DFT results

[PBEsol (partly with r2SCAN force constants) + T-matrix and Boltzmann transport] ZnInGaO4 [R3m], As on In's site, ordered model, charge +2, no free-carrier scattering, 1e20 defects/cm³, averaged over directions (remark: the same calculation in r2SCAN missed its lab check on dopants that give free carriers; the defect's scattering is probably a little low; the real, disordered material conducts heat much less well): phonon thermal conductivity at room temperature with defect-induced force-constant changes but no mass difference = 20.4 W/m·K
[r2SCAN + T-matrix and Boltzmann transport] β-Si3N4, substitutional S on the N site, N position 2c on the triad axis, defect charge +1, n_defect = 1 × 10²⁰ cm⁻³, carrier–phonon scattering omitted, orientation-averaged (remark: this method missed its lab check on dopants that give free carriers; this method makes the pure crystal's conductivity far too high): lattice thermal conductivity at room temperature with defect scattering from the mass difference only = 168 W/m·K
[HSE06 (partly with r2SCAN force constants) + T-matrix and Boltzmann transport] C [Fd-3m], Ce on C's site, neutral (remark: the same calculation in r2SCAN missed its lab check; from a small supercell, whose images affect the defect strongly): kL (300 K, defect conc. 1e17 cm⁻³) = 2590 W/m·K, lattice thermal conductivity κL (300 K, 1e18 defects/cm³) = 2380 W/m·K, phonon contribution to the thermal conductivity at room temperature with 1 × 10¹⁹ defects per cm³ = 1500 W/m·K, 300 K lattice thermal conductivity at a defect density of 1E20 cm-3 = 414 W/m·K
[PBEsol (partly with r2SCAN force constants) + T-matrix and Boltzmann transport] 3C-SiC, substitutional Ga on the Si site, charge -1, defect conc. 1E20 cm-3, w/o free-carrier scattering (remark: the same calculation in r2SCAN missed its lab check on dopants that give free carriers; the defect's scattering is probably a little low; may not be converged in the phonon mesh): phonon thermal conductivity at room temperature with defect-induced force-constant changes but no mass difference = 397 W/m·K
[HSE06 (partly with r2SCAN force constants) + T-matrix and Boltzmann transport] B3 AlAs, substitutional F on the As site, charge state 0, off-center F resembling a vacancy-interstitial pair, defect density 1e20 cm⁻³ (remark: the same calculation in r2SCAN missed its lab check): lattice thermal conductivity at room temperature with defect scattering from the mass difference only = 61.1 W/m·K, phonon thermal conductivity at room temperature with defect-induced force-constant changes but no mass difference = 27.4 W/m·K
[PBEsol (partly with r2SCAN force constants) + T-matrix and Boltzmann transport] wurtzite AlN [P63mc], Ce on Al's site, charge +1, no free-carrier scattering, averaged over directions (remark: the same calculation in r2SCAN missed its lab check on dopants that give free carriers; the defect's scattering is probably a little low): kL (300 K, defect conc. 1e17 cm⁻³) = 309 W/m·K, lattice thermal conductivity κL (300 K, 1e18 defects/cm³) = 290 W/m·K, phonon contribution to the thermal conductivity at room temperature with 1 × 10¹⁹ defects per cm³ = 225 W/m·K, 300 K lattice thermal conductivity at a defect density of 1E20 cm-3 = 100 W/m·K, κL at room temperature with 1 × 10²¹ defects/cm³ = 24.6 W/m·K
[r2SCAN + T-matrix and Boltzmann transport] α-Al2O3 [R-3c], substitutional In on the Al site, 1E20 defects/cm3 of charge -2, In relaxes away from the ideal site, phonon scattering by carriers not included (remark: this method missed its lab check on dopants that give free carriers; the defect's scattering is probably a little low; may not be converged in the phonon mesh): lattice thermal conductivity perpendicular to the c axis at room temperature = 24.9 W/m·K, κph(300 K) along c = 25.7 W/m·K
[r2SCAN + T-matrix and Boltzmann transport] MgO [Fm-3m], substitutional Br on the O site, charge state +1, free-carrier scattering neglected (remark: this method missed its lab check on dopants that give free carriers; the defect's scattering is probably a little low): kL (300 K, defect conc. 1e17 cm⁻³) = 53.7 W/m·K, lattice thermal conductivity κL (300 K, 1e18 defects/cm³) = 53.4 W/m·K, phonon contribution to the thermal conductivity at room temperature with 1 × 10¹⁹ defects per cm³ = 50.6 W/m·K, 300 K lattice thermal conductivity at a defect density of 1E20 cm-3 = 37.7 W/m·K, κL at room temperature with 1 × 10²¹ defects/cm³ = 18.2 W/m·K
[HSE06 (partly with r2SCAN force constants) + T-matrix and Boltzmann transport] zincblende BN, substitutional Sb on the B site, 1 × 10²⁰ cm⁻³ defects in the +1 charge state, 1 unpaired electron each, excluding scattering by free carriers (remark: the same calculation in r2SCAN missed its lab check on dopants that give free carriers; the defect's scattering is probably a little low; leaves out scattering by the defect's spin or reorientation; from a small supercell, whose images affect the defect strongly): lattice thermal conductivity at room temperature with a boundary scattering length of 20 nm = 54.8 W/m·K, lattice thermal conductivity at room temperature with a boundary scattering length of 100 nm = 125 W/m·K, lattice thermal conductivity at room temperature with a boundary scattering length of 1000 nm = 197 W/m·K
[r2SCAN + T-matrix and Boltzmann transport] diamond cubic Si [Fd-3m], Er on Si's site, charge -1, Er relaxed off the site, no free-carrier scattering (remark: this method missed its lab check on dopants that give free carriers; rough, as an atom is too loosely held to be harmonic): kL (300 K, defect conc. 1e17 cm⁻³) = 156 W/m·K, lattice thermal conductivity κL (300 K, 1e18 defects/cm³) = 138 W/m·K, phonon contribution to the thermal conductivity at room temperature with 1 × 10¹⁹ defects per cm³ = 95.1 W/m·K, 300 K lattice thermal conductivity at a defect density of 1E20 cm-3 = 34.3 W/m·K
[HSE06 (partly with r2SCAN force constants) + T-matrix and Boltzmann transport] cubic In2O3, substitutional Nb on the In site, 1 × 10²⁰ cm⁻³ defects in the +2 charge state on C2 indium sites, excluding phonon scattering by free carriers (remark: the same calculation in r2SCAN missed its lab check on dopants that give free carriers; the defect's scattering is probably a little low): phonon thermal conductivity at room temperature with defect-induced force-constant changes but no mass difference = 11.7 W/m·K
[HSE06 (partly with r2SCAN force constants) + T-matrix and Boltzmann transport] rutile SnO2, substitutional B on the Sn site, q = -1, B relaxed off-site to a vacancy–interstitial-like geometry, no electron–phonon scattering, defect density 1e20 cm⁻³, isotropic average (remark: the same calculation in r2SCAN missed its lab check on dopants that give free carriers; the defect's scattering is probably a little low): lattice thermal conductivity at room temperature with a boundary scattering length of 20 nm = 8.89 W/m·K, lattice thermal conductivity at room temperature with a boundary scattering length of 100 nm = 14.1 W/m·K, lattice thermal conductivity at room temperature with a boundary scattering length of 1000 nm = 20.8 W/m·K
[PBEsol (partly with r2SCAN force constants) + T-matrix and Boltzmann transport] zincblende GaAs, interstitial Cu, charge +1, defect conc. 1E20 cm-3, w/o free-carrier scattering (remark: the same calculation in r2SCAN missed its lab check on dopants that give free carriers; the defect's scattering is probably a little low; rough, as an atom is too loosely held to be harmonic; rough, as it relaxed to another structure than r2SCAN's; that move may be an artifact of one k-point): lattice thermal conductivity at room temperature with a boundary scattering length of 20 nm = 4.76 W/m·K, lattice thermal conductivity at room temperature with a boundary scattering length of 100 nm = 8.56 W/m·K, lattice thermal conductivity at room temperature with a boundary scattering length of 1000 nm = 13.1 W/m·K
[r2SCAN + T-matrix and Boltzmann transport] wurtzite GaN [P63mc], vacancy on Ga's site, charge -3, no free-carrier scattering, 1e20 defects/cm³, averaged over directions (remark: this method missed its lab check on dopants that give free carriers; the defect's scattering is probably a little low; a lower structure may have been missed; this charge state may not be the stable one): lattice thermal conductivity at room temperature with a boundary scattering length of 20 nm = 14.0 W/m·K, lattice thermal conductivity at room temperature with a boundary scattering length of 100 nm = 26.9 W/m·K, lattice thermal conductivity at room temperature with a boundary scattering length of 1000 nm = 48.0 W/m·K
[HSE06 (partly with r2SCAN force constants) + T-matrix and Boltzmann transport] zincblende InAs, vacancy on the As sublattice, charge +1, defect conc. 1E20 cm-3, w/o free-carrier scattering (remark: the same calculation in r2SCAN missed its lab check on dopants that give free carriers; the defect's scattering is probably a little low; a lower structure may have been missed; this charge state may not be the stable one): lattice thermal conductivity at room temperature with a boundary scattering length of 20 nm = 2.26 W/m·K, lattice thermal conductivity at room temperature with a boundary scattering length of 100 nm = 3.60 W/m·K, lattice thermal conductivity at room temperature with a boundary scattering length of 1000 nm = 5.56 W/m·K
[HSE06 (partly with r2SCAN force constants) + T-matrix and Boltzmann transport] monoclinic HfO2, substitutional Sn on the Hf site, 1E20 defects/cm3, charge -2 each, free-carrier scattering off, lattice constants a < b < c (remark: the same calculation in r2SCAN missed its lab check on dopants that give free carriers; the defect's scattering is probably a little low; the host's anharmonic force constants fit less well than usual): lattice thermal conductivity along the a axis at room temperature = 11.2 W/m·K, lattice thermal conductivity along the b axis at room temperature = 11.9 W/m·K, lattice thermal conductivity κL along c* at room temperature = 9.45 W/m·K
[HSE06 (partly with r2SCAN force constants) + T-matrix and Boltzmann transport] α-Ga2O3, substitutional Al on the Ga site, uncharged defects, concentration 1×10^20 cm^-3 (remark: the same calculation in r2SCAN missed its lab check): lattice thermal conductivity perpendicular to the c axis at room temperature = 13.9 W/m·K, κph(300 K) along c = 15.3 W/m·K
[r2SCAN + T-matrix and Boltzmann transport] zincblende AlP, substitutional Cl on the P site, charge state +2, free-carrier scattering neglected (remark: this method missed its lab check on dopants that give free carriers; the defect's scattering is probably a little low): kL (300 K, defect conc. 1e17 cm⁻³) = 105 W/m·K, lattice thermal conductivity κL (300 K, 1e18 defects/cm³) = 102 W/m·K, phonon contribution to the thermal conductivity at room temperature with 1 × 10¹⁹ defects per cm³ = 87.9 W/m·K, 300 K lattice thermal conductivity at a defect density of 1E20 cm-3 = 51.4 W/m·K, κL at room temperature with 1 × 10²¹ defects/cm³ = 17.6 W/m·K
[PBEsol (partly with r2SCAN force constants) + T-matrix and Boltzmann transport] zincblende BP [F-43m], substitutional C on the B site, charge state q = 0, spin S = 1/2, defect density 1×10²⁰ cm⁻³ (remark: the same calculation in r2SCAN missed its lab check; leaves out scattering by the defect's spin or reorientation; from a small supercell, whose images affect the defect strongly; sensitive to a small gap between the defect's levels): lattice thermal conductivity at room temperature with a boundary scattering length of 20 nm = 32.5 W/m·K, lattice thermal conductivity at room temperature with a boundary scattering length of 100 nm = 97.5 W/m·K, lattice thermal conductivity at room temperature with a boundary scattering length of 1000 nm = 249 W/m·K
[r2SCAN + T-matrix and Boltzmann transport] zinc-blende InP [F-43m], Cd on In's site, charge -1, no free-carrier scattering, 1e20 defects/cm³ (remark: this method missed its lab check on dopants that give free carriers; the defect's scattering is probably a little low): phonon thermal conductivity at room temperature with defect-induced force-constant changes but no mass difference = 43.4 W/m·K
[PBEsol (partly with r2SCAN force constants) + T-matrix and Boltzmann transport] wurtzite BeO [P63mc], interstitial H, charge -1, no free-carrier scattering, averaged over directions (remark: the same calculation in r2SCAN missed its lab check on dopants that give free carriers; the defect's scattering is probably a little low): kL (300 K, defect conc. 1e17 cm⁻³) = 371 W/m·K, lattice thermal conductivity κL (300 K, 1e18 defects/cm³) = 367 W/m·K, phonon contribution to the thermal conductivity at room temperature with 1 × 10¹⁹ defects per cm³ = 335 W/m·K, 300 K lattice thermal conductivity at a defect density of 1E20 cm-3 = 209 W/m·K, κL at room temperature with 1 × 10²¹ defects/cm³ = 86.5 W/m·K
[r2SCAN + T-matrix and Boltzmann transport] wurtzite ZnO [P63mc], Sn on Zn's site, charge +2, no free-carrier scattering, 1e20 defects/cm³ (remark: this method missed its lab check on dopants that give free carriers; the defect's scattering is probably a little low; the change in the bonds probably reaches beyond the atoms calculated): lattice thermal conductivity perpendicular to the c axis at room temperature = 32.5 W/m·K, κph(300 K) along c = 33.0 W/m·K